{"compound": "BaPt2S3", "space_group": "P41212", "system": "(103) surface", "method": "DFT (r2SCAN)", "surface energy [J/m2]": 0.8}
{"compound": "Cs2Mg2(SO4)3", "space_group": "P213", "system": "(111) surface", "method": "DFT (r2SCAN)", "surface energy [J/m2]": 0.5}
{"compound": "Y3AsN4", "space_group": "R3m, No. 160", "method": "HSE06 with spin-orbit coupling where it matters, averaged at 300 K, over all directions", "mean hole mass in HSE06 [mₑ]": 0.59}
{"compound": "AlSn6O8 (aluminum tin oxide)", "space_group": "F-43m, No. 216", "system": "(311) surface", "method": "DFT (r2SCAN)", "surface energy [J/m2]": 0.5}
{"compound": "Cs2Ag2Cu2TaVTe8", "space_group": "P1", "method": "DD-r2SCANH with spin-orbit coupling", "excess of the least direct gap over the band gap by DD-r2SCANH [eV]": 0.12}
{"compound": "LiGeB3", "space_group": "Pa-3, No. 205", "method": "DFT (r2SCAN)", "formation energy [eV/atom]": -0.1}
{"compound": "Ti2O3", "space_group": "Pbca", "system": "gap: own, wavelength: 880, thickness: 30", "measured": "Ti2O3 (R-3c): electronic permittivity 31.2 (in the basal plane, IR reflectance oscillator fit)", "method": "r2SCAN+U with independent particles and r2SCAN+U's gap", "spread of the onset of absorption between polarisations [eV]": 0.04, "absorption coefficient at 880 nm [per μm]": 9.52, "limiting solar efficiency of a film 30 nm thick [%]": 15.3, "electronic permittivity by independent particles": 6.67}
{"compound": "CuTe5 (copper telluride)", "space_group": "Cmcm, No. 63", "method": "rev-vdW-DF2", "volume [Å³/atom]": 29}
{"compound": "AgCuNiO4 (silver copper nickel oxide)", "space_group": "P2/m, No. 10", "method": "DFT (r2SCAN)", "shear modulus [GPa]": 38, "Young's modulus [GPa]": 95}
{"compound": "Ba2Hg(BO3)2", "space_group": "C2/m", "method": "r2SCAN0", "calculated band gap [eV]": 5.2}
{"compound": "La3S4 (lanthanum sulfide)", "space_group": "Cmmm, No. 65", "system": "spin-orbit: if heavy", "method": "DFT (r2SCAN)", "phonon-limited resistivity at 300 K along the best direction in r2SCAN, with any correction for spin-orbit coupling [μΩ cm]": 38.67, "ratio of the highest to the lowest resistivity by direction in r2SCAN, with any correction for spin-orbit coupling": 1.76, "phonon-limited resistivity at 77 K by Ziman's formula in r2SCAN, with any correction for spin-orbit coupling [μΩ cm]": 7.05, "rise of the phonon-limited resistivity with temperature at 300 K in r2SCAN, with any correction for spin-orbit coupling [% per K]": 0.364, "Drude lifetime of the electrons at 300 K in r2SCAN, with any correction for spin-orbit coupling [fs]": 12.9, "plasma energy in r2SCAN [eV]": 2.89}
{"compound": "ZnIn2SiN4", "space_group": "Pc, No. 7", "method": "r2SCAN, averaged at 300 K, over all directions", "mean hole mass [mₑ]": 1.22}
{"compound": "Mn3CoB4 (manganese cobalt boride)", "space_group": "Imm2, No. 44", "method": "DFT (r2SCAN)", "formation energy [eV/atom]": -0.4}
{"compound": "intermetallic Li6CaSn2Bi", "space_group": "Immm, No. 71", "method": "r2SCAN, from the optical spectrum", "plasma energy of the free electrons [eV]": 3.42}
{"compound": "Cs2CdSiSe4", "space_group": "Fddd", "method": "r2SCAN+rVV10", "formation energy [eV/atom]": -1.0}
{"compound": "Hf2CCl2", "space_group": "P-3m1, No. 164", "method": "r2SCAN+D4", "shear modulus [GPa]": 30, "Young's modulus [GPa]": 75}
{"compound": "CdSbP", "space_group": "P41212, No. 92", "system": "temperature: 600, bands: hse06, carriers: electrons, doping: 19", "method": "perturbation theory (r2SCAN)", "electronic permittivity, as AMSET was given it": 11.3}
{"compound": "Ti2V2O9 (titanium vanadium oxide)", "space_group": "C2/c, No. 15", "method": "Meep, on r2SCAN+U with the gap of HSE06", "wire-grid extinction ratio at 248 nm [dB]": 49.3, "wire-grid transmittance at 248 nm [%]": 40}
{"compound": "IrPtP3S", "space_group": "P21", "method": "hybrid DFT (HSE06)", "calculated least direct gap [eV]": 1.87}
{"compound": "Dy5Se6S", "space_group": "C2/m, No. 12", "method": "r2SCAN+rVV10", "bulk modulus [GPa]": 76}
{"compound": "lithium metavanadate", "space_group": "P21/c, No. 14", "method": "DFT (r2SCAN)", "formation energy [eV/atom]": -2.5}
{"compound": "Cr2AlB2", "space_group": "Cmmm", "method": "DFT (PBEsol)", "phonon-limited resistivity at 300 K along the best direction [μΩ cm]": 4.34, "ratio of the highest to the lowest resistivity by direction": 9.84, "phonon-limited resistivity at 77 K by Ziman's formula [μΩ cm]": 0.33, "rise of the phonon-limited resistivity with temperature at 300 K [% per K]": 0.510, "Drude lifetime of the electrons at 300 K [fs]": 40.3, "plasma energy in PBEsol [eV]": 3.59}
{"compound": "Sc3TiB8 (scandium titanium boride)", "space_group": "P6/mmm, No. 191", "system": "spin-orbit: if heavy", "method": "DFT (r2SCAN)", "resistivity at 300 K of a square wire 8 nm wide in r2SCAN, with any correction for spin-orbit coupling [μΩ cm]": 21.2}
{"compound": "intermetallic CoZnGa2", "space_group": "P42/mnm, No. 136", "method": "DFT (r2SCAN)", "shear modulus [GPa]": 66, "Young's modulus [GPa]": 165}
{"compound": "intermetallic FeCo7", "space_group": "P-6m2, No. 187", "method": "DFT (r2SCAN)", "density [g/cm³]": 8.99, "energy above competing phases [meV/atom]": 103, "cohesive energy [eV/atom]": 4.67, "states at Fermi level [per eV per atom]": 0.90}
{"compound": "Hg2Cd2GeS6", "space_group": "Cc", "system": "temperature: 300", "method": "Boltzmann equation in r2SCAN+rVV10", "mean lattice thermal conductivity at 300 K by the Boltzmann equation in r2SCAN [W/(m K)]": 0.61, "lattice thermal conductivity in its worst direction at 300 K by the Boltzmann equation in r2SCAN [W/(m K)]": 0.47, "ratio of the best direction's lattice thermal conductivity to the worst's at 300 K by the Boltzmann equation in r2SCAN": 1.49, "mean width of the phonons, as a share of their frequency, in r2SCAN with dispersion forces at 300 K [%]": 4.8, "share of the lattice thermal conductivity that is tunnelling between modes in r2SCAN with dispersion forces at 300 K [%]": 26}
{"compound": "CdZnGa3As3S2", "space_group": "Cm", "system": "donors: 5, acceptors: 5, bias: 0.3", "method": "HSE06 with spin-orbit coupling", "calculated excess of its least direct gap over that gap [eV]": 0.00, "density-of-states mass of the n side's electrons [mₑ]": 0.13}
{"compound": "RbTaO3", "space_group": "Fd-3m", "method": "DFT (r2SCAN)", "formation energy [eV/atom]": -2.8}
{"compound": "Na2LiSi3 (sodium lithium silicide)", "space_group": "C2/c, No. 15", "method": "DFT (r2SCAN)", "density [g/cm³]": 1.74, "energy above competing phases [meV/atom]": 33, "cohesive energy [eV/atom]": 3.04}
{"compound": "LiGaSn2N4 (lithium gallium tin nitride)", "space_group": "I-42m, No. 121", "system": "(102) surface", "method": "DFT (r2SCAN)", "ionization energy [eV]": 5.6}
{"compound": "Y2Hf2PO2N2Cl", "space_group": "P-3m1", "system": "temperature: 300", "method": "Boltzmann equation in PET-MAD, on a structure that the potential relaxed and DFT didn't", "mean lattice thermal conductivity at 300 K by the Boltzmann equation in a learned potential [W/(m K)]": 6.28, "lattice thermal conductivity in its best direction at 300 K by the Boltzmann equation in a learned potential [W/(m K)]": 8.53, "lattice thermal conductivity in its worst direction at 300 K by the Boltzmann equation in a learned potential [W/(m K)]": 1.79, "ratio of the best direction's lattice thermal conductivity to the worst's at 300 K by the Boltzmann equation in a learned potential": 4.78, "mean lattice thermal conductivity with one isotope of each element at 300 K by the Boltzmann equation in a learned potential [W/(m K)]": 6.39, "mean width of the phonons, as a share of their frequency, at 300 K by the Boltzmann equation in a learned potential [%]": 1.39}
{"compound": "(310)-oriented CuAl2-type dimolybdenum boride surface", "method": "DFT (r2SCAN)", "work function [eV]": 4.5}